Simulation summary

Crystal; Case; Theory; Remark; Initial-state Ga 1s binding-energy shift (relative to its element's mean in the defect-free film) [eV]; Initial-state Ga 1s binding-energy shift (relative to the same atom without the defect) [eV]
amorphous InGaZnO4; "Ga atom (bonded to 4 O; to 5 O without the defect; 2.48 Å from the defect) at an O vacancy (charge 0; the missing O was bonded to 2 Ga and 1 Zn; nearest metals Ga at 1.3 Å, Zn at 1.9 Å, Ga at 2.5 Å, Ga at 3.1 Å and Zn at 3.4 Å)"; DFT-r2SCAN; "not checked against measurements; a learned potential made the glass; with the core hole its sign may differ"; 0.42; 0.27